tetragonal CdCl₂ (P4̄m2), 2D sheet, 2 layers thick by r2SCAN+D3(BJ) => average nearest-neighbor distance ⟨dNN⟩ 2.481 Å
monoclinic ordered Ga₀.₈Al₀.₂As (Cm), (010) face, film 8.2 angstroms in thickness by DFT-PBE => average nearest-neighbor distance ⟨dNN⟩ 2.475 Å, separation of the film's two opposite outermost atomic planes 6.639 Å, shortest interatomic contact 2.449 Å
tetragonal NiCoHfSi₂ (I4̄m2), (100) face, film 5.5 angstroms in thickness by DFT-PBEsol => average nearest-neighbor distance ⟨dNN⟩ 2.311 Å, separation of the film's two opposite outermost atomic planes 4.135 Å, shortest interatomic contact 2.166 Å
orthorhombic Sr₂Li₂CTe (Pmn2₁), (100) face, film 8.2 angstroms in thickness by DFT-PBEsol => average nearest-neighbor distance ⟨dNN⟩ 2.415 Å, separation of the film's two opposite outermost atomic planes 7.905 Å, shortest interatomic contact 2.049 Å
LiPd, (11-20) film, about 10 Å thick, with Cd for the outermost Li by DFT-PBEsol => average nearest-neighbor distance ⟨dNN⟩ 2.587 Å, out-of-plane distance between the outermost atoms 8.969 Å, substituent–host nearest-neighbor distance in the film 2.763 Å
tetragonal AlNaGe (P4/nmm), (100) face, film 8.3 angstroms in thickness by DFT-r2SCAN => average nearest-neighbor distance ⟨dNN⟩ 2.716 Å, separation of the film's two opposite outermost atomic planes 6.235 Å, shortest interatomic contact 2.462 Å
monoclinic BiSbS₃ (P2₁/m), 2D sheet, 2 layers thick by PBE+D3(BJ) => average nearest-neighbor distance ⟨dNN⟩ 2.666 Å, out-of-plane distance between the outermost atoms 15.73 Å, average interlayer spacing 9.163 Å
Sn₂GeBi₃Sb₃Se₁₂, 2D sheet by DFT-PBEsol => average nearest-neighbor distance ⟨dNN⟩ 2.792 Å, out-of-plane distance between the outermost atoms 10.54 Å, lattice parameter along the a axis 7.005 Å, average distance between Ge and its 3 nearest neighbours 2.578 Å, average distance between Sn and its 3 nearest neighbours 2.773 Å
orthorhombic WTa (Cmmm), (100) face, film 4.8 angstroms in thickness by DFT-r2SCAN => average nearest-neighbor distance ⟨dNN⟩ 2.642 Å, separation of the film's two opposite outermost atomic planes 2.860 Å, shortest interatomic contact 2.616 Å
CeNi2Ge2 (I4/mmm), (100) surface, 4.1 Å film by DFT-PBEsol => average nearest-neighbor distance ⟨dNN⟩ 2.385 Å, separation of the film's two opposite outermost atomic planes 2.658 Å, shortest interatomic contact 2.324 Å
β-MnO₂ (P4₂/mnm), (001) face, film 7.1 angstroms in thickness by DFT-PBEsol (remark: not the ground state) => average nearest-neighbor distance ⟨dNN⟩ 1.795 Å, separation of the film's two opposite outermost atomic planes 5.699 Å, shortest interatomic contact 1.750 Å
hexagonal Bi₂AuAgBa₂ (P6̄m2), (112̄0) face, film 10.0 angstroms in thickness by DFT-PBE => average nearest-neighbor distance ⟨dNN⟩ 3.023 Å, separation of the film's two opposite outermost atomic planes 7.962 Å, shortest interatomic contact 2.779 Å
C49 ZrSi₂, (001) face, film 9.1 angstroms in thickness by DFT-PBEsol => average nearest-neighbor distance ⟨dNN⟩ 2.528 Å, separation of the film's two opposite outermost atomic planes 7.558 Å, shortest interatomic contact 2.370 Å
CdPb (R-3m), (11-20) surface, 10.1 Å film by DFT-PBEsol => average nearest-neighbor distance ⟨dNN⟩ 3.045 Å, separation of the film's two opposite outermost atomic planes 8.650 Å, shortest interatomic contact 2.987 Å
trigonal MoTaN₂ (P3̄m1), (101̄0) face, film 9.9 angstroms in thickness by DFT-PBEsol => average nearest-neighbor distance ⟨dNN⟩ 2.129 Å, separation of the film's two opposite outermost atomic planes 8.710 Å, shortest interatomic contact 2.086 Å
tetragonal ordered InP₀.₂As₀.₈ (I4̄), (100) face, film 9.6 angstroms in thickness by DFT-PBEsol => average nearest-neighbor distance ⟨dNN⟩ 2.604 Å, separation of the film's two opposite outermost atomic planes 8.267 Å, shortest interatomic contact 2.503 Å